Calculated properties

CsCl-type caesium bromide (space group Pm-3m) by GGA-PBEsol -> volume 38.3 Å³ per atom
YAl3N4 (space group Pmmm) by PET-OMAD-S (machine-learned potential) -> formation energy -1.25 eV per atom
InBP2 (space group R3m), (11-20) facet, 3.6 Å slab by PET-MAD-S 1.6 (machine-learned potential) -> surface energy 0.24 J/m²
MnFePdNi (space group P4mm), (110) surface, 7.6 Å film by r²SCAN -> work function 4.44 eV
Li3YBi2 (space group P-3m1), (10-10) surface, 16.1 Å film by GGA-PBE -> work function 3.59 eV
In2PSb (space group P3m1) by GGA-PBE (remark: doubtful) -> elastic constant C44 18.63 GPa, Poisson's ratio (Hill average) 0.292, Vickers hardness (empirical estimate) 3.248 GPa, longitudinal speed of sound in a polycrystal 3.799 km/s, transverse speed of sound in a polycrystal 2.059 km/s, elastic Debye temperature 217.1 K
HfSc3N4 (space group Pm-3m) by r²SCAN -> bulk modulus 234 GPa
CoPt2Ni (space group Pmmm), (110) facet, 6.5 Å slab by PET-OMat-S (machine-learned potential) -> surface energy 1.73 J/m²
fluorite-type platinum dialuminide, (111) facet, 10.2 Å slab by GGA-PBEsol -> density of states within about 0.2 eV of the Fermi level 0.417 states/eV per atom
La2ScFeO6 (space group P-6m2) by r2SCAN+rVV10 (remark: not the ground state) -> net magnetic moment 0.50 μB per atom
CsRbO2 (space group Imm2), neutral Rb vacancy, 32-atom cell by GGA-PBEsol (remark: doubtful: the moment doesn't fit the electron count, so bands are partly filled on this k-mesh) -> net spin moment of the cell 0.819 μB, largest spin moment on one atom 0.063 μB
TaW2N3 (space group R32) by r²SCAN -> density of states within about 0.4 eV of the Fermi level 0.447 states/eV per atom
Zn2Mn3O8 (space group P63mc) by GGA-PBE -> calculated widest gap near the Fermi level 0.979 eV, calculated gap between filled and empty levels 0.979 eV
Ge2PBr (space group Pmn21), sheet, 1-layer slab by LDA -> ionization potential 5.73 eV
InAlN2 (space group P3m1), (11-20) surface, 8.3 Å film by PBE+D4 -> electron affinity 4.24 eV
B1 magnesium monosulfide, (001) facet, 7.8 Å slab by GGA-PBE -> ionization potential 5.58 eV